compound & space group & system & theory & mean density of states in a window of roughly ±0.4 eV centred on E_F [states/eV per atom] \\
\hline
ZrSi2 (zirconium disilicide) & C2/c & Ni replacing Si (next to 2 Si and 6 Zr), substituted fraction x = 1/20 & PBEsol & 0.285 \\
LuCu6O8 & I4/mmm & Se substituting for O, 1 in 16 & r2SCAN & 0.422 \\